DFT results

At the one-shot HSE06 on r2SCAN+rVV10 orbitals and geometries level, a free-standing (100) slab of polar orthorhombic (Pca21) ZrO2 with 6 cation layers (polar along c, each face carrying 1 H2O per 26 Å² surface cell) (remark: this method missed its lab check; sensitive to the arrangement of H; the k-mesh can miss a band edge) shows an IE from the bulk valence band edge (two-face mean) of 7.92 eV.
At the r2SCAN+rVV10 level, a free-standing (111) film of 5 cation layers cut from polar orthorhombic (Pca21) HfO2 (polar axis c, with 4 HF taken up on each face per 45 Å² cell) (remark: not checked against measurements; some molecules are loosely bound and turn easily; sensitive to the arrangement of H; the k-mesh can miss a band edge) shows an ionization energy (IE) of the surface toward which the polarization points of 5.73 eV, an ionization energy (IE) at the face with negative polarization charge of 8.36 eV, an electron affinity of the positive polar surface of 1.96 eV, an electron affinity (negative polarization face) of 4.59 eV and a computed band-gap energy (counting any surface states) of 3.77 eV.